DFT results

## Sr2MnP2 [Cmc21, #36]
r2SCAN meta-GGA results
total magnetic moment per atom: 0.00 μB per atom